DFT results

PBE predicts that a 2D sheet of NbSn<sub>3</sub>S<sub>4</sub>Se<sub>4</sub> has a DOS within ~0.2 eV of E<sub>F</sub> of 0.173 states/eV per atom.

PBE gives ScInN2 (R-3m) a compression modulus of 179 GPa.